{"formula": "germanium", "case": "rhodium substitutional, charge state -1", "xc": "GGA-PBEsol", "remark": "rough, as its electronic state depends on the k-points", "shortest Rh–Ge distance around Rh (×4) [Å]": 2.34}
{"formula": "GaAs (space group F-43m) doped with Si to 1.4×10²¹ cm⁻³ (6.25% substitution of Ga)", "case": "periodic doping, neutral charge state, lattice vectors held at pristine r2SCAN values, -43m symmetry at the dopant", "xc": "r²SCAN", "remark": "not checked against measurements", "avg. NN bond length at the Si atom [Å]": 2.401, "Si off-centering distance [Å]": 0.00, "mean nearest-neighbour distance at the substitution site in the pristine host [Å]": 2.454}
{"formula": "Lu-doped wurtzite GaN with Lu on 8.33% of cation sites", "case": "(0001) growth plane, 0% biaxial strain, disorder represented by a single quasi-random Ga44Lu4N48 supercell", "xc": "GGA-PBEsol", "remark": "the same calculation in r2SCAN+rVV10 missed its lab check", "basal-plane high-frequency permittivity ε_∞,11, 3 ∥ c": 6.00, "high-frequency dielectric constant parallel to the c axis": 6.19}
{"formula": "atomic H adsorbed on Mo(110) precovered with 9.1 O per nm²", "case": "1.75 nm² cell", "xc": "optB88-vdW//rev-vdW-DF2", "remark": "the same calculation in rev-vdW-DF2 missed its lab check on clean surfaces; the clean surface's cell may differ in width", "adsorption energy difference from the bare surface (positive if weaker) [eV]": 0.17}
{"formula": "polar o-Hf0.5Zr0.5O2 co-doped on the cation sublattice with Lu (6.25%) and Ta (6.25%)", "case": "fully relaxed, single Hf14Zr14Lu2Ta2O64 SQS", "xc": "GGA-PBEsol", "remark": "not checked against measurements", "B_H [GPa]": 211, "modulus of rigidity (Hill average) [GPa]": 107}
{"formula": "aqueous-phase ligand substitution [Ni(H2O)6]²⁺ + C5H7NO4²⁻ → [Ni(C5H7NO4)(H2O)3] + 3 H2O", "case": "ligand, in any protonation state: L-glutamate", "xc": "PBE0-D3(BJ)/SMD//B3LYP-D4 with no outer waters", "remark": "the same calculation in ωB97M-V/SMD missed its lab check; the method's mean absolute error on like measurements is 8.8 log units", "log K for binding at 25 °C": 22.8}
{"formula": "silicon", "case": "platinum substitutional neighboring interstitial hydrogen, charge +1, Cs symmetry, local vibrational mode: the highest of 2, mainly a stretch of Pt-H", "xc": "r²SCAN", "remark": "the structure may be metastable in r2SCAN; may depend on the cell's size and k-points", "H→D isotope shift of the defect's harmonic vibrational frequency [1/cm]": -514.7, "ratio of harmonic wavenumbers before and after replacing the H atom in the defect with deuterium": 1.410}
{"formula": "amorphous SiO2 with 4.1 OH per nm², carrying the product of O-H* + RuCp2 → O-Ru(C5H5)* + CpH", "case": "reaction Ru(C5H5)* + H2 → RuH(C5H5)* + H* (with that H on an atom that held the fragment), supercell area 1.45 nm², p_gas = 10 Pa", "xc": "transition-state theory on rev-vdW-DF2//r2SCAN+rVV10", "remark": "not checked against measurements; one patch of a glass that a learned potential made; the precursor's own reaction is doubtful; the product can fall back, so it assumes a further step that takes 1 s; the slab has a lower form", "log10(net TOF / s⁻¹) at 150 °C, without competing reactions": -17.5, "log10(net TOF / s⁻¹) at 250 °C, without competing reactions": -16.2, "log10(net TOF / s⁻¹) at 350 °C, without competing reactions": -15.3, "log10(net TOF / s⁻¹) at 450 °C, without competing reactions": -14.7}
{"formula": "3C-silicon carbide", "case": "strontium on the carbon site, q = +4, defect density 1×10²⁰ cm⁻³, RTA at 300 K, without phonon-carrier scattering", "xc": "HSE06 (partly with r2SCAN force constants) + T-matrix and Boltzmann transport", "remark": "the same calculation in r2SCAN missed its lab check on dopants that give free carriers; the defect's scattering is probably a little low; from a small supercell, whose images affect the defect strongly; rough, as an atom is too loosely held to be harmonic", "frequency at which the cumulative κ_L reaches 50% of its total [THz]": 4.2, "phonon mean free path ℓ at which the normalised accumulated κ is 50% [nm]": 370}
{"formula": "dissociation of I from adsorbed SiI2OC(CH3)(CHC(CH3)(O)), leaving SiIOC(CH3)(CHC(CH3)(O))* with I* also adsorbed, on the Si-terminated (111) facet of NiSi2", "xc": "r2SCAN+rVV10//rev-vdW-DF2", "remark": "the same calculation in rev-vdW-DF2 missed its lab check", "forward barrier E_a,fwd, referenced to the adsorbed reactant [eV]": 0.60}
{"formula": "NiSi", "sg": "Pnma", "case": "Mg on Ni's site", "xc": "LAK + defect scattering theory", "remark": "not checked against measurements", "direction-averaged residual resistivity per atomic percent in the dilute limit [μΩ cm per at.%]": 15.2}
{"formula": "monoclinic P21/c Hf0.5Zr0.5O2 with 6.25% cation-site Sc doping and 1.56% of O sites vacant for charge compensation", "case": "coherent with the (111) plane of the polar phase at -1% biaxial strain, in its own most stable orientation, one SQS supercell (Hf15Zr15Sc2O63)", "xc": "r2SCAN+rVV10", "remark": "the monoclinic phase is strongly distorted", "Z*(Sc), mean [e]": 3.92, "Z*(Hf), mean [e]": 5.19, "Z*(Zr), mean [e]": 5.28, "Z*(O), mean [e]": -2.62}
{"formula": "zinc-blende SiGe", "case": "gallium on the silicon site neighboring interstitial hydrogen, ordered alloy, lowest-energy configuration for each charge state", "xc": "HSE", "remark": "not checked against measurements", "change in defect formation energy at -1.5% volumetric strain under hydrostatic deformation, charge state 0 [meV]": 102, "change in defect formation energy at +1.5% volumetric strain under hydrostatic deformation, charge state 0 [meV]": -102, "formation energy shift for q = 0 under -2% in-plane biaxial strain on (001), energetically preferred orientation [meV]": 156, "formation energy shift for q = 0 under +2% in-plane biaxial strain on (001), energetically preferred orientation [meV]": -187, "ΔE_form (-1% strain, uniaxial stress ∥ [110], q = 0, most stable orientation) [meV]": 33, "ΔE_form (+1% strain, uniaxial stress ∥ [110], q = 0, most stable orientation) [meV]": -57}
{"formula": "TiSi2", "sg": "Fddd", "case": "free-standing 0.43 nm thick (001) film, with a the shortest axis and c the longest, 2 atomic layers", "xc": "r²SCAN", "remark": "this method missed its lab check on elements' work functions", "work function [eV]": 3.90}
{"formula": "the reaction Al(CH3)3* → Al(CH3)2* + CH3* on Al-terminated RuAl(100) precovered with 22.3 Ru per nm²", "case": "1.07 nm² cell", "xc": "harmonic transition-state theory on r2SCAN+rVV10//rev-vdW-DF2", "remark": "the same calculation in rev-vdW-DF2 missed its lab check on clean surfaces' barriers; the program warned about an electronic state; an adsorbed state may be short-lived; it may split as it lands; the layer is metastable; no saddle was found on the path; may be too fast, as any rise to the separated fragments isn't counted", "base-10 logarithm of the forward reaction rate constant in s⁻¹ at 200 °C": 13.0, "base-10 logarithm of the forward reaction rate constant in s⁻¹ at 300 °C": 13.1, "base-10 logarithm of the forward reaction rate constant in s⁻¹ at 400 °C": 13.1}
{"formula": "amorphous Ga-Zn-O with Ga:Zn = 2:1", "case": "Ga atom (neighbours O at 1.86, 1.97, 1.99 and 1.99 Å; H at 1.62 Å; nearest metal Ga at 2.69 Å; 1.62 Å from the defect) at an O vacancy holding one H (charge -1; as H on metal; the missing O was bonded to 3 Ga; nearest metals Ga at 1.8 Å, Ga at 2.4 Å, Ga at 2.5 Å, Ga at 2.6 Å and Zn at 3.0 Å)", "xc": "r²SCAN", "remark": "not checked against measurements; a learned potential made the glass; metals trap two of the electrons, and in HSE06 such forms are almost never as stable as charge +1; without the cell's charged background, about 0.2 eV higher per unit of positive charge; with the core hole its sign may differ", "initial-state gallium 1s core-electron binding energy minus its mean value in the film without defects [eV]": -0.60, "initial-state Ga 1s core-level binding energy shift relative to the same atom in the defect-free structure [eV]": -0.17}